Q: What does r2SCAN give for CuAu8 [I4/mmm]?
A: The bulk modulus B$_{0}$ is 155 GPa.

Q: What does r2SCAN+U+rVV10 give for monoclinic FeHCl$_{4}$ [No. 11]?
A: The average QTAIM charge of Fe is 1.59 e, the average QTAIM charge of H is 0.34 e and the average QTAIM charge of Cl is -0.48 e.

Q: What does r2SCAN give for rhombohedral Li$_{7}$AmO$_{6}$ [No. 146]?
A: The shortest Li–O bond length is 1.86 Å and the shortest Am–O bond length is 2.12 Å.

Q: What does r2SCAN give for orthorhombic LaScIr [No. 62]?
A: The V$_{zz}$ at the La nucleus is 13.7 ×10²¹ V/m², the asymmetry parameter of the electric field gradient at La is 0.07, the absolute value of the nuclear quadrupole coupling constant of lanthanum is 68.2 MHz, the position of the highest-frequency peak in the lanthanum NQR spectrum is 14.6 MHz, the V$_{zz}$ at the Sc nucleus is 1.31 ×10²¹ V/m² and the asymmetry parameter of the electric field gradient at Sc is 0.96.

Q: What does r2SCAN+rVV10 give for monoclinic AuSb$_{5}$ [No. 12]?
A: The product of resistivity and electron mean free path along the least favourable axis is 12.4 ×10⁻¹⁶ Ω m².

Q: What does r2SCAN give for hexagonal Y$_{3}$Mg$_{3}$PdCuAg [No. 174]?
A: The elastic shear modulus is 21.7 GPa, the E-modulus is 58.6 GPa, the ν is 0.35, the D$_{calc}$ is 5.14 g/cm³, the bulk modulus is 65.5 GPa and the A^U is 1.4.

Task: estimate the r2SCAN result for Ca4Mg3Ga [P4/mmm].
Answer: gallium 4s occupation number per atom 1.7, gallium 4s band centre (filled states only, Fermi level at zero) -5.73 eV, gallium 4p occupation number per atom 3.1 and gallium 4p band centre (filled states only, Fermi level at zero) -1.32 eV

Task: estimate the r2SCAN result for orthorhombic GeIrO$_{4}$ [No. 65].
Answer: plasma frequency 1.36 eV, Fermi-surface rms average of v$_{F}$ 1.68 ×10⁵ m/s, interconnect figure of merit ρλ 48.1 ×10⁻¹⁶ Ω m², lowest plasma frequency ω$_{p}$ 1.22 eV, plasma frequency along the direction where it is highest 1.55 eV and best-axis ρλ 44.6 ×10⁻¹⁶ Ω m²

Q: What does r2SCAN give for orthorhombic AuGe [No. 70]?
A: The Fermi-level DOS projected onto Au 5d orbitals (per eV per Au atom) is 0.12, the Fermi-level DOS projected onto Ge 4s orbitals (per eV per Ge atom) is 0.070 and the Fermi-level DOS projected onto Ge 4p orbitals (per eV per Ge atom) is 0.55.

Q: What does r2SCAN+rVV10 give for triclinic C$_{14}$H$_{16}$CuN$_{4}$O$_{5}$ [No. 2]?
A: The magnetic moment is 0.00 μ_B/atom.

Q: What does r2SCAN+rVV10 shifted to the HSE06 gap give for trigonal WMo$_{2}$Te$_{4}$Se$_{2}$ [No. 156]?
A: The computed offset of the absorption onset above the band gap is 0.88 eV, the absorption threshold for vertical transitions at α = 10 μm⁻¹ is 1.66 eV, the coefficient of direct absorption for 589 nm light is 30 per μm and the maximum theoretical PV efficiency for a 0.5-micrometer-thick absorber (direct absorption only) is 7.1 %.

Task: estimate the r2SCAN+rVV10 result for monoclinic Bi$_{4}$As$_{3}$Se [No. 6].
Answer: colour parameter L* 90, redness (a*) 0.00, CIELAB b* (+ yellow, − blue) -2 and colour coordinate C* (CIELAB) 2